DFT results

compound & system & functional & remark & ¹⁷⁷Hf isotropic hyperfine parameter a$_{iso}$ [MHz] & ¹⁷⁷Hf dipolar HFC A$_{dip}$ (A∥ = A$_{iso}$ + 2A_dip) [MHz] \\
\hline
monoclinic HfO$_2$ & vacancy-calcium pair (V$_\text{O}$–Ca$_\text{Hf}$), charge +1, spin 1/2, on the O site with 3 Hf at a mean 2.08 Å, about C1 symmetry, nucleus: Hf with 7 O at 2.02 to 2.24 Å, 2.12 Å from the atom with the most spin & r2SCAN on HSE06 geometries & this charge is never the stable one; the isotropic part lacks core polarization & -18.2 & -0.50 \\